First-principles data

r²SCAN predicts that La₄SiN₂ [No. 63] has an avg. Bader charge (La) of 1.38 e, an avg. Bader charge (Si) of -1.93 e and an avg. Bader charge (N) of -1.80 e.

r²SCAN predicts that Sc3IrGe3 [Pnma] has an avg. Bader charge (Sc) of 1.52 e, an avg. Bader charge (Ir) of -1.56 e and an avg. Bader charge (Ge) of -1.00 e.

r²SCAN gives Zn8Se7S [F-43m] an avg. Bader charge (Zn) of 0.85 e, an avg. Bader charge (Se) of -0.83 e and an avg. Bader charge (S) of -0.96 e.

r²SCAN predicts that Ca₂ZrTiGe₂O₁₀ [No. 2] has an avg. Bader charge (Ca) of 1.64 e, an avg. Bader charge (Zr) of 2.72 e, an avg. Bader charge (Ti) of 2.38 e, an avg. Bader charge (Ge) of 2.46 e and an avg. Bader charge (O) of -1.33 e.

r²SCAN gives ZrFeAs [No. 62] an avg. Bader charge (Zr) of 1.41 e, an avg. Bader charge (Fe) of 0.08 e and an avg. Bader charge (As) of -1.49 e.

r²SCAN predicts that ScMgAu₄Al₂ [No. 166] has an avg. Bader charge (Sc) of 1.65 e, an avg. Bader charge (Mg) of 1.65 e, an avg. Bader charge (Au) of -1.58 e and an avg. Bader charge (Al) of 1.51 e.

r²SCAN predicts that Ba₃Gd(BO₃)₃ [No. 148] has an avg. Bader charge (Ba) of 1.62 e, an avg. Bader charge (Gd) of 2.21 e, an avg. Bader charge (B) of 2.39 e and an avg. Bader charge (O) of -1.58 e.

r2SCAN+rVV10 predicts that Cs₅SbS₄Br₂ [No. 38] has an avg. Bader charge (Cs) of 0.82 e, an avg. Bader charge (Sb) of 1.68 e, an avg. Bader charge (S) of -1.03 e and an avg. Bader charge (Br) of -0.83 e.